Calculated properties

DFT (PBEsol) run on hexagonal MgRh₆P₄ [#187], r²SCAN geometry finished: (ρ₀λ)_a, constant mean free path = 23.2 ×10⁻¹⁶ Ω m², c-axis ρ₀λ figure of merit in the constant-mean-free-path approximation = 21.7 ×10⁻¹⁶ Ω m², ρλ (constant λ, from direction-averaged σ) = 22.7 ×10⁻¹⁶ Ω m²
r2SCAN+rVV10 run on substrate-free Hf₀.₅Zr₀.₅O₂ film 2 cation layers thick, cut parallel to the (111) plane of the monoclinic P21/c crystal, alternating Hf/Zr atomic layers, clean surfaces (remark: not checked against measurements) finished: avg. bond length (cation layer no. 1 from the surface, top/bottom avg.) = 2.104 Å
transition-state theory on optB88-vdW//r2SCAN+rVV10 run on amorphous SiO₂ substrate (OH density 4.1/nm²) after the Ru(tmm)(CO)₃ precursor chemisorbs on O-H* without ligand loss to give O-Ru(CO)₃(tmm·H)*, reaction Ru(CO)3(tmm·H)* + H2 → RuH(CO)3* + tmm·H2, surface cell area 1.45 nm², p = 10 Pa (remark: not checked against measurements; one patch of a glass that a learned potential made; the slab has a lower form) finished: activation energy of the reaction from the adsorbed state, from the local Arrhenius slope at 250 °C = 1.24 eV, log10 of the rate constant from the adsorbed state in s⁻¹ at 250 °C = 0.0, log10 of the reverse rate constant in s⁻¹ at 250 °C = 5.5, activation energy from the local Arrhenius slope for gaseous product desorption at 250 °C = 0.48 eV, log10(k_des/s⁻¹) of the gaseous product at 250 °C = 11.4, log10 of the reaction probability per surface collision at 250 °C = -13.1
HSE06 on r2SCAN geometries run on non-crystalline InGaZnO₄ formed by cooling at 3 kelvin per picosecond, O atom (bonded to 2 In and 2 Ga; 3.98 Å from the defect) at interstitial H (charge +1; as a hydroxyl; nearest metals Ga at 2.3 Å, In at 2.5 Å, In at 2.8 Å, In at 3.1 Å and Zn at 3.2 Å) (remark: such values missed their lab check; a learned potential made the glass) finished: NQCC C_Q for ¹⁷O = -2.23 MHz
r2SCAN on r2SCAN+rVV10 geometries run on bare Si(100) slab with p(2×2) dimer buckling, surface Si atom (bonded to 4 Si, and to Hf of the adsorbate; 1.5 Å below the adsorbate-free surface's top heavy atom) beside the adsorbed product of the step HfCp(NMe2)3 → Hf(C5H5)(NMe2)2* + NMe2*, coverage 0.85 × 10¹⁴ cm⁻² (remark: the product may have lower forms) finished: ground-state QTAIM charge of Si = -0.20 e, Q_Bader of Si (final state, incl. core-hole charge) = -1.46 e
rev-vdW-DF2 run on decomposition of adsorbed Ni(CH₃)Cl to adsorbed NiCl and adsorbed CH₃ on Al/Ni-terminated NiAl(110) finished: TS Ni···C distance (bond cleavage) = 2.69 Å, abs(ν_imag) at the TS, rigid slab = 78 cm^-1, Bader charge on the adsorbate in the transition state (net) = -1.30 e, E_ZPE(TS) − E_ZPE(IS) = -0.01 eV
DFT (r2SCAN) run on corundum (aluminum oxide), point defect Br(O), spin state with total moment 1 μB for defect charge +4 and 2 μB for defect charge +3, metastable form of the defect at charge +3 (remark: it has rearranged away from the named sites; one charge is never the lowest (negative U); the spin is unsure; a lower electronic state was found; an unsure charge correction; such barriers missed their lab check, and real ones can be far lower) finished: classical hole capture barrier at charge +3 from the configuration coordinate diagram = 0.30 eV, Marcus hole-capture barrier, q = +3 = 0.27 eV
r2SCAN ΔSCF on r2SCAN+rVV10 geometries run on bare Cu(111), surface Cu atom (bonded to H and 9 Cu, and to Ge of the adsorbate; 0.1 Å above the adsorbate-free surface's top heavy atom; one of 2 alike) beside intact adsorbed Ge2H6, coverage 1.14 per nm² (remark: its lab check passed, but had no case like this; partly dissociated, with a bond stretched by over 18%; at best metastable, as a reacted form is lower) finished: copper 2p3/2 electron binding energy below the Fermi level after calibration against a single experimental peak = 933.17 eV, copper 2p3/2 core-electron binding energy shift (ΔCEBE) from the same level in the substrate = 0.36 eV, initial-state contribution to the Cu 2p3/2 core-level shift relative to the substrate peak = 0.49 eV, Cu 2p3/2 final-state shift vs. the substrate line = -0.13 eV
transition-state theory on r2SCAN+rVV10 run on pristine TiN(100), TiCl4 adsorbed on a full inhibitor layer of acetylacetone (enol) (bound by Hacac → C5H7O2* + ½ H2; 3.4 per nm²), less one molecule per cell,, surface cell area 1.78 nm², p = 10 Pa (remark: not checked against measurements; it binds more strongly between the inhibitors; the adsorbed precursor is ionized, so this holds only at about one per cell; with estimated vibrations) finished: log10 of the equilibrium site occupancy (fraction of sites) by the intact molecule at 250 °C, neglecting reactions = -3.6
DFT (r2SCAN) run on a-In-Zn-O (cation ratio In:Zn = 1:3), O atom (bonded to 1 In and 3 Zn; 3.66 Å from the defect) at an O vacancy holding one H (charge +1; as H on metal; the missing O was bonded to 1 In and 3 Zn; nearest metals Zn at 2.0 Å, Zn at 2.0 Å, In at 2.4 Å, Zn at 2.4 Å and Zn at 3.2 Å) (remark: not checked against measurements; a learned potential made the glass; without the cell's charged background, about 0.2 eV higher per unit of positive charge; with the core hole its sign may differ) finished: initial-state O 1s core-level binding energy shift relative to the O average in the defect-free film = 0.19 eV, ΔE_B(O 1s, initial state) with respect to the same site in the defect-free cell = 0.04 eV
transition-state theory on r2SCAN+rVV10 run on (0001) face of 4H-SiC with a single OH on every outermost silicon, reaction O-H* + HfCl4 → O-HfCl3* + HCl, surface cell area 0.98 nm², p = 10 Pa (remark: this method missed its lab check on sticking probabilities; an unconfirmed saddle; on the hexagonally stacked one of this polytype's two terraces; with estimated vibrations) finished: activation energy of the reaction from the adsorbed state, from the local Arrhenius slope at 250 °C = 0.35 eV, log10(A / s⁻¹) for the reaction from the adsorbed state at 250 °C = 13.9, log10 of the rate constant from the adsorbed state in s⁻¹ at 250 °C = 10.5, log10 of the reverse rate constant in s⁻¹ at 250 °C = 5.6, log10 of the reaction probability per surface collision at 250 °C = 0.0
r2SCAN+rVV10 run on HI on a (2×2)-O overlayer at hcp hollows on Ru(0001), θ_O = 1/4 ML, not dissociated, surface concentration 0.99E14 cm-2 (remark: at best metastable, as a reacted form is lower in r2SCAN+rVV10) finished: net Bader charge of the adsorbate = 0.18 e, ΔΦ = -0.62 eV
optB88-vdW//r2SCAN+rVV10 run on amorphous HfO₂ film surface with an areal OH density of 6.7/nm², reaction MoO2Cl2 → MoO2Cl* + Cl* at a full inhibitor layer of acetylacetone (enol) (bound by Hacac + OH* → C5H7O2* + H2O; 3.3 per nm²), 1.19 nm² surface unit cell (remark: not checked against measurements; a surface atom is drawn up, over an unknown barrier; one patch of a glass that a learned potential made) finished: adsorbed-product state energy with respect to the isolated reactants = -0.40 eV
r2SCAN+rVV10 run on wurtzite AlN co-doped with Be (16.7% of cation sites) and Hf (16.7% of cation sites), zero external stress, random alloy modelled by one Al₃₂Be₈Hf₈N₄₈ SQS (remark: not checked against measurements) finished: unit-cell edge length a = 3.166 Å, cell parameter c = 4.897 Å
DFT (r2SCAN) run on a-In-Zn-O (cation ratio In:Zn = 1:1), Zn atom (bonded to 4 O; 3.32 Å from the defect) at an O vacancy (charge 0; the missing O was bonded to 3 In; nearest metals In at 1.8 Å, In at 1.9 Å, In at 2.7 Å, Zn at 3.0 Å and Zn at 3.3 Å) (remark: not checked against measurements; a learned potential made the glass; with the core hole its sign may differ) finished: initial-state Zn 1s core-level binding energy shift relative to the Zn average in the defect-free film = 0.28 eV, ΔE_B(Zn 1s, initial state) with respect to the same site in the defect-free cell = 0.04 eV
r2SCAN+rVV10 with HSE06 band edges run on α-stannous oxide, point defect W(Sn), dopant-favourable growth limit, (Δμ_W, Δμ_Sn) = (-0.73, 0) eV with respect to the elements (remark: an unsure finite-size correction; not checked against measurements) finished: defect formation energy of the +2 charge state for E_F at the valence band edge = 2.88 eV, formation energy with the Fermi level at midgap = 3.15 eV
DFT (r2SCAN) run on amorphous In-Ga-Zn-O (In:Ga:Zn = 1:2:1), Ga atom (bonded to 4 O; 2.60 Å from the defect) at an O vacancy (charge +2; the missing O was bonded to 2 Ga and 1 Zn; nearest metals Zn at 2.2 Å, Ga at 2.3 Å, Ga at 2.6 Å, Zn at 3.3 Å and Zn at 3.5 Å) (remark: not checked against measurements; a learned potential made the glass; without the cell's charged background, about 0.2 eV higher per unit of positive charge; with the core hole its sign may differ) finished: initial-state Ga 1s core-level binding energy shift relative to the Ga average in the defect-free film = -0.29 eV, ΔE_B(Ga 1s, initial state) with respect to the same site in the defect-free cell = 0.11 eV
ωB97M-V/SMD//B3LYP-D4 with 12 explicit outer waters and a learned potential's vibrations run on aqueous conversion of [CeF(OH)(H2O)6]⁺ (dodecahedral, doublet) to [CeF(OH)(H2O)5]⁺ (capped trigonal prismatic, doublet), H₂O(l) used to balance the equation (remark: not checked against measurements; unsure by about 10 kJ/mol) finished: standard free energy change ΔG° at 25 °C = 9.0 kJ/mol
dielectric-dependent range-separated hybrid r2SCAN run on freestanding monolayer h-BN with O substituted at the B site (remark: the same atoms are lower as another defect; such values missed their lab check) finished: transition level ε(0/+) measured from the VBM = 1.39 eV, charge-state transition energy E(+1/0) on the absolute vacuum scale = -6.45 eV, transition level ε(-/0) measured from the VBM = 4.85 eV, charge-state transition energy E(0/-1) on the absolute vacuum scale = -2.99 eV
LAK on r2SCAN geometries run on amorphous In-Ga-Zn-O (In:Ga:Zn = 4:2:3), O atom (bonded to 3 In and 1 Zn; 3.35 Å from the defect) at interstitial H (charge -1; as a hydroxyl; nearest metals In at 2.6 Å, In at 2.8 Å, Zn at 2.8 Å, In at 2.9 Å and Zn at 3.0 Å) (remark: such values missed their lab check; a learned potential made the glass; it may ionize in a larger cell; metals trap two of the electrons, and in HSE06 such forms are almost never as stable as charge +1) finished: NQCC C_Q for ¹⁷O = 2.41 MHz
ωB97M-V//ωB97X-D3(BJ) run on the gas-phase dissociation TiF4(CO)⁻ → TiF3(CO)⁻ + F (remark: not checked against measurements) finished: D(0 K) = 5.30 eV
B2GP-PLYP-D3(BJ)//ωB97X-D3(BJ) run on the gas-phase dissociative electron attachment e⁻ + NbF5(PH3) → NbF5⁻ + PH3 (remark: not checked against measurements) finished: 0 K thermochemical threshold energy = -1.27 eV
r2SCAN on r2SCAN+rVV10 geometries run on β-Si₃N₄ (101̄0) facet functionalized with NH₂ at 4.5/nm² and NH at 4.5/nm², N atom (in C6H18HfN3; bonded to 2 C and Hf; one of 3 alike) of the adsorbed product of the step N-H* + Hf(NMe2)4 → N-Hf(NMe2)3* + HNMe2, coverage 0.76 × 10¹⁴ cm⁻² (remark: the product may have lower forms) finished: ground-state QTAIM charge of N = -1.30 e, Q_Bader of N (final state, incl. core-hole charge) = -1.20 e, increase in the adsorbate's Bader electron population with the core hole (an overestimate of the charge transfer) = 0.14, full span of initial-state N 1s XPS shifts within the set of like atoms (highest − lowest) = 0.30 eV
RPBE + harmonic transition-state theory on rescaled r2SCAN geometries and vibrations run on tetragonal niobium trialuminide (NbAl₃) [#139], Fᵢ diffusion, along [001], the slowest diffusion direction (remark: not checked against measurements; a lower path may have been missed; the barrier differs much at the rougher settings that chose the path) finished: log10 of the diffusion coefficient in m²/s at 100 °C = -19.7, log10 of the diffusion coefficient in m²/s at 400 °C = -13.8, log10 of the diffusion coefficient in m²/s at 800 °C = -11.0, Arrhenius activation energy E_a of diffusion at 400 °C = 0.99 eV, log10 of the diffusion pre-exponential factor D_0 (m²/s) at 400 °C = -6.4